Simulation summary

At the LAK level, substitutional F at the N site in an amorphous HfO2 stack between TiN(001) electrodes (in the electrode's outer plane at interface 1, at a site bonded to 5 Ti, 8.6×10¹³ per cm²) (remark: one site in one model) shows a Bader charge of the F atom of -0.88 e. According to DFT (r2SCAN), the fluorine interstitial in Zn2SnO4 (P4122) has a Bader charge of the F atom (defect charge -1) of -0.79 e.